[r2SCAN meta-GGA] tetragonal PdRhFe2 [I4/mmm, No. 139]: largest site-resolved magnetic moment = 3.39 Bohr magnetons, μ0M = 0.00 T, Fermi-level spin polarization magnitude = 0.00 %, magnetic energy difference ΔE = E_other − EFM (lowest-energy other order) = -37 meV per magnetic atom
[r2SCAN+U] monoclinic Hf2NiO5 [P21/c, No. 14]: formation energy from the elements = -3.18 eV per atom